DFT results

NiPtAgCuAl4 in Pmm2 by PBEsol -> mean atomic volume 14.0 A^3/atom